Computed values

[DFT-PBEsol] Cu substituting for Al at the Σ5 (310)[001] symmetric tilt grain boundary in CsCl-type RuAl, one solute atom per 0.84 nm² (remark: not checked against measurements): lowest segregation energy, referenced to a substitutional site in bulk RuAl (negative values favour segregation) = -0.82 eV
[DFT (r2SCAN)] substitutional P on Ru sites at the RuAl(110)/TiN(111) interface (Ti-terminated TiN), 1.64 nm² of interface per solute atom, surface cell ratio 13:21, relative rotation 11.3°, residual TiN strain 1.7% / -1.2% (remark: not checked against measurements; an idealized interface, with no sites tried inside the TiN; a lower, rearranged form isn't counted): lowest segregation energy, referenced to a substitutional site in bulk RuAl (negative values favour segregation) = -0.74 eV
[DFT (r2SCAN)] Al substituting for Ru at the metastable form of the coincidence interface of RuAl(110) with O-terminated α-quartz SiO2(0001), antisite on an Ru site, 0.5 Å from the interface, 1.26 nm²/antisite, 10:6 matched surface cells, rotated 0°, SiO2 strained by 1.1%/-1% (remark: not checked against measurements; an idealized interface, with no sites tried inside the SiO2; the partner has distorted; the clean interface may be only metastable; may not be fully relaxed; the host has moments that may be an artifact; the interface was relaxed in a higher electronic state): segregation energy from substitutional solution in the RuAl bulk (negative when the solute is bound) = -3.08 eV
[DFT (r2SCAN)] Cu substituting for Ru at the coincidence interface of RuAl(110) with Si-terminated 3C-SiC(111), one solute atom per 1.64 nm², matched at 13:20 surface cells, rotated by 16.1°, SiC strained by 0.8% and -1.3% (remark: not checked against measurements; an idealized interface, with no sites tried inside the SiC; the host has moments that may be an artifact): lowest segregation energy, referenced to a substitutional site in bulk RuAl (negative values favour segregation) = -0.33 eV
[DFT (r2SCAN)] Al-site Cl at the commensurate RuAl(110)/TaN(0001) heterointerface, with TaN in the WC structure type and Ta-terminated, solute on an Al site, 0.5 Å from the interface, 1.51 nm²/solute, 6:10 matched surface cells, rotated 24.7°, TaN strained by 1.6%/-0.5% (remark: not checked against measurements; an idealized interface, with no sites tried inside the TaN): segregation energy from substitutional solution in the RuAl bulk (negative when the solute is bound) = -0.23 eV